r2SCAN run on AgMn(SeO4)2 in P-1 finished: max. atomic-sphere spin moment m_s = 3.29 μ_B